| Compound | Space group | Case | Functional | Remark | ΔE_sub [eV] |
|---|---|---|---|---|---|
| hexagonal Y2Co12P7 | #174 | Sc_{Y} (15-fold site), 1 of 4 replaced | PET-OMat-S (machine-learned potential) | - | -0.04 |
| tetragonal Sr2PdAg | #123 | Mg_{Sr}, 1 of 16 replaced | hybrid DFT (HSE06) | - | 0.25 |
| In5AlP4As2 | Pm | Se substituting for P (site 3 of 4), 1 in 16 | SG4 | doubtful: it includes the strain energy of another functional's geometry | -0.02 |
| monoclinic Pt4Cu3Al | #12 | Au_{Pt}, 1 of 16 replaced | DFT (r2SCAN) | - | 0.47 |
| monoclinic Sr3Ga2As4 | #12 | Cd_{Ga}, 1 of 6 replaced | SevenNet-0 (machine-learned potential) | - | 0.26 |
| tetragonal Ca3In12Sn | #123 | Pb_{In} (site 3 of 5), 1 of 24 replaced | hybrid DFT (HSE06) | - | 0.00 |
| trigonal CaMn2I6 | #162 | Te_{I}, 1 of 18 replaced | r²SCAN+rVV10 | - | 1.99 |
| trigonal Au2Cu4Sn3Bi3 | #156 | Pt_{Au} (next to 6 Bi and 2 Cu), 1 of 6 replaced | hybrid DFT (HSE06) | doubtful: it includes the strain energy of another functional's geometry | -0.91 |